With ωB97X-D3(BJ), we obtain for the gas-phase reaction Hf(N(CH3)2)3Cp + SiH(NH2)3 → HfH(N(CH3)2)3 + Si(NH2)3(cyclo[CHCHCHCHCH]) (second reactant: a molecular model of a hydride on nitride; surface modeled: silicon nitride) a d(Hf-C) for the reacting bond of reactant 1 of 2.51 Å, a Hf–C Mayer bond order in the first reactant (reacting bond) of 1.60, a Hirshfeld charge q_Hf in reactant 1 of 0.63 e, a length of the silicon–hydrogen bond that reacts in the second reactant of 1.49 Å, a Si–H Mayer bond order in the second reactant (reacting bond) of 0.95 and a Hirshfeld charge on Si in the second reactant of 0.42 e.
Calculations on the reactant complex of the gas-phase reaction Hf(CH3)2Cp2 + HOSiH2OSiH2OH → Hf(OSiH2OSiH2OH)(CH3)2Cp + CpH (singlet; path: direct proton transfer from the second OH; second reactant: a molecular model of a pair of neighbouring silanols; surface modeled: silica) with ωB97X-D3(BJ) yield an interatomic distance R(Hf-C) for the bond cleaved during the reaction of 2.49 Å, a Hf-C MBO (bond broken on reaction) of 1.76, an interatomic distance R(H-O) for the bond cleaved during the reaction of 0.97 Å, a Hf–O separation for the bond created by the reaction of 4.60 Å, a Hf–O Mayer BO (bond made in the reaction) of 0.00 and a H–C separation for the bond created by the reaction of 2.87 Å.
Calculations on the gas-phase reaction Hf(CH3O)(MeCp)2(CH3) + cyclo[OSiH2OSiH2OSiH2] → Hf(OSiH2OSiH2OSiH2CH3)(CH3O)(MeCp)2 (second reactant: a molecular model of a siloxane ring of three Si; surface modeled: silica) with ωB97X-D3(BJ) yield a d(Hf-C) for the reacting bond of reactant 1 of 2.27 Å, a Hf–C Mayer bond order in the first reactant (reacting bond) of 1.07, a Hirshfeld charge q_Hf in reactant 1 of 0.56 e, a length of the silicon–oxygen bond that reacts in the second reactant of 1.64 Å, a Si–O Mayer bond order in the second reactant (reacting bond) of 1.11 and a Hirshfeld partial charge on Si at the reaction site of the second reactant of 0.51 e.
Calculations on the gas-phase protolysis Hf(N(CH3)2)3Cp + N2H4 → Hf(N(CH3)2)3(NH2NH) + CpH with ωB97X-D3(BJ) yield a d(Hf-C) for the reacting bond of reactant 1 of 2.51 Å, a Hf–C Mayer bond order in the first reactant (reacting bond) of 1.60, a Hirshfeld charge q_Hf in reactant 1 of 0.63 e, a length of the hydrogen–nitrogen bond that reacts in the second reactant of 1.02 Å and a H–N Mayer bond order in the second reactant (reacting bond) of 0.99.